Computed values

crystal & symmetry & method & formation energy [eV per atom] \\
\hline
Na₆GaAlF₁₂ & R3̄m & PET-MAD-S 1.6 (machine-learned potential) & -3.16 \\
BaSrHfZrO₆ & F4̄3m & GGA-PBE & -3.33 \\